DFT results

formula  symmetry  functional  result
Bi<sub>3</sub>Sb  #160  r2SCAN  V/N 35.6 Å3/atom
HoZr<sub>3</sub>Ir<sub>2</sub>  #26  r2SCAN  V/N 21.2 Å3/atom
ZnIn<sub>2</sub>SnO<sub>6</sub>  #73  r2SCAN  r2SCAN high-frequency relative permittivity 4.21
InGa<sub>7</sub>Sb<sub>8</sub>  #216  evGW0  calculated band-gap energy 0.59 eV